According to DFT-r2SCAN, Co4AsP3O4 [Cm] has an enthalpy of formation of -1.03 eV/atom.
According to vdW-DF-cx, ZrTeSe [P-3m1] (remark: doubtful: it includes the strain energy of another functional's geometry) has an enthalpy of formation of -1.11 eV/atom.
At the DFT-HSE06 level, Cs2CuSbCl6 [Fm-3m] shows an enthalpy of formation of -1.35 eV/atom.
According to r²SCAN+D3(BJ), SnZrSSe3 [P21/m] has an enthalpy of formation of -1.02 eV/atom.
According to MS1, PbNbF6 [Fm-3m] has an enthalpy of formation of -2.65 eV/atom.
At the SevenNet-0 (machine-learned potential) level, TiNbO4 [C2/m] shows an enthalpy of formation of -2.77 eV/atom.
According to DFT-r2SCAN, RuSn2 [P4/mmm] has an enthalpy of formation of -0.07 eV/atom.
According to DFT-r2SCAN, RhSn2 [Pnma] has an enthalpy of formation of -0.23 eV/atom.
At the r²SCAN-L level, Co4RuNiAl2 [Cmmm] (remark: doubtful: it includes the strain energy of another functional's geometry) shows an enthalpy of formation of -0.16 eV/atom.
At the WC level, SrAu2GeS2Se2 [P21212] (P21212 order with 46% unlike pairs) (remark: doubtful: it includes the strain energy of another functional's geometry) shows an enthalpy of formation of -0.60 eV/atom.
At the DFT-r2SCAN level, Ga4Al3SbAs6 [R3m] shows an enthalpy of formation of -0.46 eV/atom.
At the DFT-r2SCAN level, CdTaNO2 [P4mm] shows an enthalpy of formation of -1.63 eV/atom.
At the PET-OMat-S (machine-learned potential) level, KYNiCl6 [P312] shows an enthalpy of formation of -1.86 eV/atom.
According to MACE-MPA-0 (machine-learned potential), LiZrCoSi [P-43m] has an enthalpy of formation of -0.41 eV/atom.
According to SCAN+rVV10, VSTe [I212121] has an enthalpy of formation of -0.42 eV/atom.
At the DFT-PBEsol level, Ti2Si2MoC5 [P3m1] shows an enthalpy of formation of 0.09 eV/atom.